Simulation summary

Compound & System & Functional & Remark & Result \\
\hline
C on Si's site near the interface of SiO2 on 4H-SiC(1-100) & 2.0 Å into the 4H-SiC from interface 1, at a site bonded to 4 C & HISS & one site in one model; the same calculation in HSE06 missed its lab check & effective correlation energy U (charge 0) 2.60 eV; effective correlation energy U (charge -1) 0.63 eV \\
molecular O$_{2}$ interstitial defect in low-density a-InGaZnO$_{4}$ (5.24 g/cc) & void-adjacent site whose q = 0 configuration is triplet O$_{2}$ with neither O metal-bound & r2SCAN & a learned potential made the glass; not checked against measurements, and a related check on crystals missed; one site in one model & effective correlation energy U -0.12 eV \\
interstitial H atom near the interface of a SiO$_{2}$ layer on Si(111) & 5.3 Å inside a-SiO$_{2}$ from interface 2, coordinated by 1 O (q = +1) or 1 Si (q = -1) & TASK & one site in one model; the same calculation in HSE06 missed its lab check & effective correlation energy U (charge 0) -1.07 eV \\
threefold-coordinated As with a dangling bond, bonded to one As, one Ga and one In, near the interface of Al$_{2}$O$_{3}$ on the As-terminated In$_{0.5}$Ga$_{0.5}$As(001) surface & d = 0.9 Å into In$_{0.5}$Ga$_{0.5}$As, interface 1: upper As-term. In$_{0.5}$Ga$_{0.5}$As(001)/Al$_{2}$O$_{3}$ & HSE06 & one site in one model; the carrier is trapped on other atoms nearby; this method failed its lab check on Si and SiC & effective correlation energy U (charge 0) 0.48 eV \\
Y on Hf's site near the interface of monoclinic HfO2(001) on amorphous SiO2 & depth 0.9 Å into m-HfO$_{2}$ measured from interface 2, 7 O neighbours & HISS & one site in one model; the same calculation in HSE06 missed its lab check & effective correlation energy U (charge 0) -0.04 eV \\
interstitial O in non-crystalline In$_{2}$O$_{3}$ & site where the 0 charge state forms a peroxide anion, each O coordinated to two In, at 2.12 and 2.20 Å for one O and 2.17 and 2.21 Å for the other & HISS & a learned potential made the glass; not checked against measurements, and a related check on crystals missed; a single hole may be bound too weakly; one site in one model & effective correlation energy U -1.15 eV \\
interstitial O$_{2}$ molecule in 10:1:1 amorphous In-Ga-Zn oxide (ratio In:Ga:Zn) & located by a void, where at net charge 0 it sits as triplet molecular O$_{2}$, one end forming a 2.64 Å In–O bond and the other O free of metal bonds & DD-PBE0 & a learned potential made the glass; not checked against measurements, and a related check on crystals missed; one site in one model; includes a lasting rearrangement of the glass & effective correlation energy U -0.09 eV \\
C dangling bond back-bonded to three Si atoms near the Al$_{2}$O$_{3}$/4H-SiC(0001) interface & in the 4H-SiC, 1.0 Å away from interface 2 with Al$_{2}$O$_{3}$, C face (000$\bar{1}$) & HSE06 & one site in one model; this method failed its lab check & effective correlation energy U (charge 0) 1.59 eV \\